Computed values

Crystal & Space group & Case & Functional & Remark & Result & observed \\
\hline
ferrous chloride & #157 & - & r2SCAN+rVV10 & - & density 3.44 g/cm³; E_coh per atom 3.66 eV per atom & FeCl2 (R-3m): cohesive energy 3.47 eV per atom (heats of formation); FeCl2 (lawrencite, R-3m): density 3.16 g/cm³ (specific gravity) \\
AgCrF5 & #15 & - & HSE06 & - & HSE06 band gap 1.99 eV & - \\
P-gold(I) bromide & - & - & HSE06 & - & calculated band gap 2.6 eV & - \\
Rb2C6I & #164 & - & the learned potential PET-MAD, at its own relaxed structure and not DFT's & - & MLIP-relaxed volume 19.47 Å³ per atom; formation energy from a machine learning potential at its own optimized geometries -0.417 eV per atom; MLIP energy above competing phases (MLIP-relaxed structures) 22 meV atom⁻¹ & - \\
Ti2Be3Ge & #166 & - & r2SCAN & - & maximum atomic magnetic moment μ_max 0.64 μ_B; saturation magnetization 0.00 T; magnitude of the spin polarisation P at the Fermi energy 0.0 %; lowest energy among non-FM spin configurations, referenced to FM -6 meV per magnetic atom & - \\
Gd3Ni3Bi4 & I-43d & temperature: 1200 & PET-OMat, by classical dynamics at 300 K & - & coefficient of linear thermal expansion (CLTE) at 300 K from MD simulations using a universal machine-learning potential 16.9 ppm/K & - \\
BaVO3 & #36 & - & r2SCAN+U+rVV10 & the magnetic order is undecided & total magnetic moment per atom 0.2 μB/atom & - \\
AgPdF3 & Imma & element: Pd & r2SCAN+U+V & - & average U value from linear response theory with r²SCAN 4.96 eV; mean extended Hubbard parameter V for metal–ligand pairs (r2SCAN, linear response) 1.24 eV & - \\